gaseous AlMe(NHtBu)⁺, cation of: (tert-butylamido)(methyl)aluminium by ωB97M-V//ωB97X-D3(BJ) → 2S+1 (ground state) 1
gaseous Rh(O2CH)3⁺, cation of: tris(formato)rhodium by ωB97M-V//ωB97X-D3(BJ) → 2S+1 (ground state) 2
gaseous Co(NMe2)2, name: bis(dimethylamido)cobalt by ωB97M-V//ωB97X-D3(BJ) → 2S+1 (ground state) 4
gaseous MoCl3(OtBu)⁻, anion of: (tert-butoxo)trichloromolybdenum by ωB97M-V//ωB97X-D3(BJ) → 2S+1 (ground state) 4
gaseous V(vinyl)Cl3⁺, rearranged, cation of: trichloro(vinyl)vanadium by ωB97M-V//ωB97X-D3(BJ) → 2S+1 (ground state) 3
gaseous TaFCl3⁻, anion of: trichlorofluorotantalum by ωB97M-V//ωB97X-D3(BJ) (remark: spin-contaminated) → 2S+1 (ground state) 1
gaseous As(OH)⁻, anion of: hydroxoarsenic by ωB97M-V//ωB97X-D3(BJ) → 2S+1 (ground state) 2
gaseous MnI2 by ωB97M-V//PBE0-D3(BJ) → ground-state 2S+1 6
gaseous ZrHF2⁺, cation of: difluorohydridozirconium by ωB97M-V//ωB97X-D3(BJ) → 2S+1 (ground state) 1
gaseous FeCl2(CO), name: carbonyldichloroiron by ωB97M-V//ωB97X-D3(BJ) → 2S+1 (ground state) 5
gaseous PtBr⁺, cation of: platinum monobromide by ωB97M-V//ωB97X-D3(BJ) → 2S+1 (ground state) 3
gaseous Sc(OH), name: hydroxoscandium by ωB97M-V//ωB97X-D3(BJ) (remark: spin-contaminated) → 2S+1 (ground state) 1
gaseous IrCp(CO)⁻, anion of: carbonyl(cyclopentadienyl)iridium by ωB97M-V//ωB97X-D3(BJ) → 2S+1 (ground state) 2
gaseous YH⁻, anion of: yttrium monohydride by ωB97M-V//ωB97X-D3(BJ) → 2S+1 (ground state) 2
gaseous CrCp2⁺, cation of: bis(cyclopentadienyl)chromium by ωB97M-V//ωB97X-D3(BJ) → 2S+1 (ground state) 4
gaseous RuHF3⁺, cation of: trifluorohydridoruthenium by ωB97M-V//ωB97X-D3(BJ) → 2S+1 (ground state) 2
gaseous IrF(CO)3, name: tricarbonylfluoroiridium by ωB97M-V//ωB97X-D3(BJ) → 2S+1 (ground state) 1
gaseous PtMe⁺, cation of: methylplatinum by ωB97M-V//ωB97X-D3(BJ) (remark: spin-contaminated; lacks the spin-orbit correction) → 2S+1 (ground state) 1
gaseous MoOF3⁻, anion of: trifluorooxomolybdenum by ωB97M-V//ωB97X-D3(BJ) → 2S+1 (ground state) 3
gaseous InCl(OEt)⁺, cation of: chloro(ethoxo)indium by ωB97M-V//ωB97X-D3(BJ) (remark: the ion is at best metastable) → 2S+1 (ground state) 1
gaseous Co(SiCl3)(CO)2⁻, anion of: dicarbonyl(trichlorosilyl)cobalt by ωB97M-V//ωB97X-D3(BJ) → 2S+1 (ground state) 2
gaseous MoO2(NEtMe)⁺, cation of: (ethylmethylamido)dioxomolybdenum by ωB97M-V//ωB97X-D3(BJ) → 2S+1 (ground state) 1
gaseous WSF2⁻, anion of: difluorosulfidotungsten by ωB97M-V//ωB97X-D3(BJ) → 2S+1 (ground state) 2
gaseous SnMe(NMe2), name: (dimethylamido)(methyl)tin by ωB97M-V//ωB97X-D3(BJ) → 2S+1 (ground state) 1
gaseous TiCl2(NEtMe)⁻, anion of: dichloro(ethylmethylamido)titanium by ωB97M-V//ωB97X-D3(BJ) → 2S+1 (ground state) 3
gaseous RuCl3⁺, cation of: ruthenium trichloride by ωB97M-V//ωB97X-D3(BJ) → 2S+1 (ground state) 3
gaseous VO(NH2)2⁻, anion of: diamidooxovanadium by ωB97M-V//ωB97X-D3(BJ) → 2S+1 (ground state) 3
gaseous Nb(NtBu)Cl⁺, cation of: (tert-butylimido)chloroniobium by ωB97M-V//ωB97X-D3(BJ) → 2S+1 (ground state) 2
gaseous SiBrI, name: bromoiodosilylene by ωB97M-V//ωB97X-D3(BJ) → 2S+1 (ground state) 1
gaseous AsF⁻, anion of: arsenic monofluoride by ωB97M-V//ωB97X-D3(BJ) → 2S+1 (ground state) 2
gaseous Ru(CO)(PF3), name: carbonyl(trifluorophosphine)ruthenium by ωB97M-V//ωB97X-D3(BJ) (remark: a ground state's spin is unsure) → 2S+1 (ground state) 1
gaseous WBr, name: tungsten monobromide by ωB97M-V//ωB97X-D3(BJ) → 2S+1 (ground state) 6